Calculated properties

Crystal, Space group, Case, Functional, Remark, Result
Hf2SiGeO8, Pmmm, -, MACE-MPA-0 (machine-learned potential), -, atomic volume 11 Å³/atom
copper beryllium nitride (CuBeN), No. 14, -, PBEsol, -, calculated density 4.825 g/cm³; mean nearest-neighbour distance 1.732 Å; lattice parameter a 4.624 Å; cell parameter along the b axis 4.735 Å; unit-cell parameter c 5.596 Å; conventional unit cell angle β 103.5 °
Al2Pb intermetallic, No. 139, -, PET-OMAD-S (machine-learned potential), doubtful: it relaxed to a cell whose proportions differ from the given one's by over 8%, shear modulus (VRH average) 10.58 GPa; isotropic Young's modulus in the Voigt–Reuss–Hill (VRH) scheme 29.83 GPa; elastic stiffness coefficient c11 72.87 GPa; elastic stiffness coefficient c12 45.16 GPa; elastic stiffness coefficient c13 47.51 GPa; elastic stiffness coefficient c33 66.90 GPa
calcium cadmium zinc oxide (CaCdZn2O4), No. 38, +3% biaxial strain in the (010) plane, GW (G0W0@PBE), -, computed band-gap energy 1.5 eV